First-principles data

Calculations on La segregated to the coincidence interface between Mo(001) and TiN(001) (area per solute 0.79 nm², supercell with 8:9 surface cells, rotation angle 45°, in-plane strains in TiN of -0.7% and -0.7%) with DFT-PBEsol (remark: not checked against measurements; an idealized interface, with no sites tried inside the TiN) yield a lowest segregation energy, referenced to a substitutional site in bulk Mo (negative values favour segregation) of -2.99 eV.
With DFT (r2SCAN), we obtain for Ge on Al's site in Ti2AlN [P63/mmc] (remark: not checked against measurements) a solution energy of Ge relative to bulk Ge and bulk Al of -0.14 eV.
Calculations on the Al(N(CH3)2)3I adsorbate on the Al-terminated ZrAl3(110) surface (D0₂₃ structure) with optB88-vdW//rev-vdW-DF2 (remark: the same calculation in rev-vdW-DF2 missed its lab check) yield a formation energy relative to Al(s), CH4(g), NH3(g), HI(g) and H2(g) of 0.25 eV.
Calculations on a free-standing (111) film of 5 cation layers cut from non-polar orthorhombic (Pbcn) Hf0.5Zr0.5O2 (indexed on a 4.9 × 5.7 × 5.2 Å cell, Hf and Zr in alternate planes, at +1.5% biaxial strain, bare) with LDA on r2SCAN+rVV10 geometries (remark: not checked against measurements; it may have no barrier to the lower form; only metastable) yield a surface energy γ (mean of both faces, relative to the equally strained crystal) of 1.49 J/m2, an energy relative to the unstrained bulk monoclinic (P21/c) phase of 690.1 meV per cation and an absolute vacuum-level difference between the two surfaces of 0.10 eV.
With DFT (r2SCAN), we obtain for an O atom (bonded to 2 In and 1 Ga; 2.87 Å from the defect) at an O vacancy with one H 2.3 Å away (charge -1; as H on metal; the missing O was bonded to 1 In and 2 Ga; the metals nearest to the vacant site are Ga at 1.5 Å, Zn at 1.6 Å, Zn at 2.3 Å, Ga at 2.5 Å and Ga at 3.0 Å) in amorphous InGaZnO4 (remark: not checked against measurements; a learned potential made the glass; metals trap two of the electrons, and in HSE06 such forms are almost never as stable as charge +1; without the cell's charged background, about 0.2 eV higher per unit of positive charge; with the core hole its sign may differ) an initial-state O 1s core-level binding energy shift relative to the O average in the defect-free film of -0.17 eV and an initial-state oxygen 1s core-electron binding energy minus that of the same atom without the defect of -0.36 eV.
Calculations on rock salt Zn0.67Mg0.33O with Sr on 4.17% of the cation sites (stress-free, one quasi-random Zn30Mg16Sr2O48 cell) with DFT (r2SCAN) (remark: not checked against measurements) yield an a lattice parameter of 4.292 Å.
With hybrid DFT (HSE06), we obtain for an interstitial H atom close to the interface between SiO2 and 4H-SiC(11-20) (1.5 Å into 4H-SiC from interface 1, configuration with 1 C + 1 Si neighbours in the +1 state and 2 Si neighbours in the -1 state) (remark: one site in one model; this method missed its lab check) an Et − Ev (+1/-1), 4H-SiC of 1.96 eV, an ε(+1/-1) relative to the conduction band minimum of 4H-SiC, measured downward of 1.18 eV, a thermodynamic transition level ε(+1/-1) relative to the valence band maximum of amorphous SiO2 of 4.36 eV and an E_CBM(a-SiO2) − ε(+1/-1) of 3.11 eV.
With HSE06 on r2SCAN geometries, we obtain for an O atom (bonded to 2 In and 1 Ga; 2.90 Å from the defect) at interstitial H (charge +1; as a hydroxyl; nearest metals Ga at 2.3 Å, In at 2.4 Å, Ga at 2.6 Å, In at 3.0 Å and In at 3.4 Å) in amorphous In-Ga oxide (In:Ga = 2:1) (remark: such values missed their lab check; a learned potential made the glass) a ¹⁷O QCC (C_Q) of 5.91 MHz.